Simulation summary

We ran r2SCAN with HSE06 band edges on the VPt–Si(110) interface (remark: this method failed its lab check) and found that its Schottky barrier height for electrons is 0.69 eV and its Schottky barrier height for holes is 0.43 eV.